When Fe6Ir7Ga in R-3 is calculated with r²SCAN, the ΔEf is -0.24 eV atom⁻¹. We ran r²SCAN on the (01-12) surface plane of trigonal CuYS₂ in P3m1 and found that its surface formation energy is 0.54 J m-2. When trigonal ReTi₂LaBaKO₉ in P3m1 is calculated with r2SCAN+U, the energy gain ΔE of the spin-spiral (SS) state vs. the lowest collinear state is 10.8 meV per magnetic atom, the twist rate of the spin spiral is 428 ° per nm, the spin-spiral period length 2π/q is 8 Å and the departure from collinearity between the closest mutually rotated neighbouring moments in the spiral is 60 deg. When rhombohedral Ga₄O₅ in R-3m is calculated with r²SCAN, the mass per unit volume is 5.68 g/cc, the formation energy with respect to competing phases is 181 meV per atom and the cohesive energy of the solid is 4.61 eV atom⁻¹. We ran r²SCAN on trigonal Ni₉Fe₂Mn in P-3m1 and found that its maximum local magnetic moment is 3.55 μ_B, its saturation magnetisation μ_0M_s is 1.44 T, its magnitude of the spin polarisation P at the Fermi energy is 37 % and its lowest energy among non-FM spin configurations, referenced to FM is 73 meV per magnetic atom. When orthorhombic ZnCd₂Cu₄Ni₃Hf₂ in Cmc2₁ is calculated with r2SCAN+rVV10, the net spin moment is 0.00 Bohr magnetons per atom. When orthorhombic FeLa₂Te₄ in Pbam is calculated with r2SCAN+rVV10, the mean atomic volume is 32.2 Å^3/atom. When tetragonal CdCu₂SiS₄ in I-42m is calculated with diffusion Monte Carlo on cohesion (with LDA's fixed nodes), the diffusion Monte Carlo cohesive energy is 3.46 eV atom⁻¹. When hexagonal MgAgLaSe₃ in P6₃/mmc is calculated with r2SCAN+rVV10, the ΔEf is -1.26 eV atom⁻¹. When monoclinic Ta₃ScN₆ in C2 is calculated with r²SCAN, the net spin moment is 0.00 Bohr magnetons per atom. We ran r²SCAN on Zr2RuO6 in Pca21 and found that its ΔEf is -2.81 eV atom⁻¹. When orthorhombic Ru₂ZrO₆ in Pnnm is calculated with r²SCAN, the maximum local magnetic moment is 0.98 μ_B, the saturation magnetisation μ_0M_s is 0.00 T and the lowest energy among non-FM spin configurations, referenced to FM is -119 meV per magnetic atom.